First-principles data

| Crystal | System | Theory | Remark | Defect segregation energy, E_seg, from the Al3Sc bulk to the boundary (negative for attraction) [eV] |
|---|---|---|---|---|
| diffusion of the pair of substitutional Ag and a vacancy on Al sites along the Σ5 (310)[001] symmetric tilt grain boundary in L12 Al3Sc | - | PBEsol | not checked against measurements | -1.49 |
| diffusion of the interstitial H along the coincidence interface of Al3Sc(111) with Si-terminated 3C-SiC(111) | 4:13 supercell match, relative rotation 13.9°, with the strain (4.1% and 4.1%) applied to SiC | PBEsol | the same calculation in r2SCAN missed its lab check; an idealized interface | -0.74 |